B3LYP-D4/C-PCM run on aqueous GaCl2(H2O)-AsH2 + HF reaction (Ga–As cleavage, GaAs cluster model), 3 further explicit waters, etchant at 1 mol/L, a path on which the metal first binds the new group (remark: this method missed its lab check; the metal has fewer neighbors than in many solids, so may react far more easily than its film; the metal may hold too few waters; ωB97M-V's barriers on metals are below measured ones) finished: free energy difference at 25 °C between the two points that fix the ωB97M-V barrier (upper minus lower) = 36.2 kJ mol⁻¹
B3LYP-D4/C-PCM run on aqueous TiF3-OTi(OH)3 + H3PO4 reaction (Ti–O cleavage, TiO2 cluster model), 3 further explicit waters, etchant at 1 mol/L, a path on which the metal first binds the new group (remark: this method missed its lab check; the metal has fewer neighbors than in many solids, so may react far more easily than its film; the metal may hold too few waters; ωB97M-V's barriers on metals are below measured ones; forms with a further bridge, which can be much lower, were left out) finished: free energy difference at 25 °C between the two points that fix the ωB97M-V barrier (upper minus lower) = 42.1 kJ mol⁻¹
B3LYP-D4/C-PCM run on GeH3-SnH3 + HO2⁻ reaction in aqueous solution (Ge–Sn bond oxidation, GeSn cluster model), 3 further explicit waters, etchant at 1 mol/L, one-step oxidation (remark: this method missed its lab check) finished: free energy difference at 25 °C between the two points that fix the ωB97M-V barrier (upper minus lower) = 98.6 kJ mol⁻¹
B3LYP-D4/C-PCM run on reaction of GeH3-OH with H3PO4 in water that breaks the Ge-O bond, 3 further explicit waters, etchant at 1 mol/L, associative path (remark: this method missed its lab check) finished: free energy difference at 25 °C between the two points that fix the ωB97M-V barrier (upper minus lower) = 50.9 kJ mol⁻¹